First-principles data

When VMn₄CoAl₂ [R3m, #160] is calculated with r²SCAN, the shear elastic modulus is 44 GPa and the Young's modulus E is 115 GPa.

We ran r²SCAN+rVV10 on Sr₂Ge [Fm3̄m, #225] and found that its K_0 is 31 GPa.